Calculated properties

r2SCAN linear response run on MnPdAs (space group P-62m), transition: Curie finished: mean-field Curie temperature from linear-response theory = 370 K, Weiss constant θ from linear-response Jij = 370 K, linear-response magnon bandwidth W = 67 meV, linear-response spin-wave stiffness constant = 262 meV Å²